DFT results

- TiPd2 intermetallic [Immm, #71]: r2SCAN meta-GGA electric field gradient Vzz at Ti -1.81 ×10²¹ V/m², ηQ(Ti) 0.04, absolute value of eQV_zz/h at the titanium nucleus 10.8 MHz, Ti NQR frequency ν_NQR (highest line) 2.32 MHz, electric field gradient Vzz at Pd -9.08 ×10²¹ V/m², ηQ(Pd) 0.54
- rubidium strontium iridium oxide (RbSr2IrO5) [Immm, #71]: r2SCAN meta-GGA minimum iridium–oxygen bond distance d_min 1.96 Å, minimum strontium–oxygen bond distance d_min 2.46 Å, minimum rubidium–oxygen bond distance d_min 3.02 Å
- Ag2Au2In intermetallic [C2/c, #15]: r2SCAN meta-GGA electronic density of states at the Fermi level N(EF) 0.29 per eV per atom
- gallium ruthenium oxide (GaRuO4) [P21/c, #14]: r2SCAN meta-GGA energy separation to the next valence band of the same spin 0.00 eV
- SrRh6Bi4 intermetallic [P-6m2, #187]: r2SCAN meta-GGA electronic density of states N(EF) with SO coupling 0.51 per eV per atom
- La4ScZn intermetallic [P4/mmm, #123]: r2SCAN meta-GGA absolute value of eQV_zz/h at the zinc nucleus 4.03 MHz, Zn NQR frequency ν_NQR (highest line) 1.21 MHz
- AgAl3(BO3)4 [R32]: r2SCAN meta-GGA magnetisation μ0M 0.13 T, spin polarization P at the Fermi energy -98 %
- potassium neptunium vanadium bromide (KNpVBr6) [P-31c, #163]: r²SCAN+U theoretical Eg 2.68 eV
- Cu2Cd3Cl8 [C2/m]: r²SCAN+rVV10 theoretical Eg 1.86 eV
- potassium cadmium vanadium bromide (KCdVBr6) [C2/c, #15]: r²SCAN+U+rVV10 theoretical minimum direct band gap 1.48 eV
- LaMgAu4Zn2 intermetallic [R-3m, #166]: r2SCAN meta-GGA formation enthalpy -0.56 eV atom⁻¹
- C24H26Cd2N4O10 [P-1]: r²SCAN+rVV10 elastic modulus c45 1.1 GPa, elastic modulus c46 -5.2 GPa, elastic modulus c56 -0.5 GPa